Calculated properties

Ge2Si5C (P3m1) by GFN1-xTB (tight binding) => N(E) within ~0.2 eV of E_F 0.065 states/eV per atom
Sr3BiO6 (R-3), -1% uniaxial strain along [0001] by OFR2 (remark: doubtful: the average over energy may be far from the value at the Fermi level itself, and can even change the other way) => N(E) within ~0.2 eV of E_F 1.246 states/eV per atom
Bi3Se4 (No. 166), under uniaxial strain of +2% in the [0001] direction, other dimensions fixed by TM => N(E) within ~0.2 eV of E_F 0.367 states/eV per atom
Cs2RbAgF6 (Fm-3m) by MGGAC (remark: doubtful: a missing or small moment may come from starting with too little spin, or none) => N(E) within ~0.2 eV of E_F 1.022 states/eV per atom